First-principles data

r2SCAN+U predicts that SmMoO3 in Cmcm, no. 63 has a thermal-conductivity-weighted median phonon mean free path Λ_50 at 300 K (Boltzmann transport, r2SCAN with Hubbard U) of 36.8 nm and a Γ_4ph/Γ_total of heat-carrying phonons at 300 K (r2SCAN+U, BTE) of 4.0 %.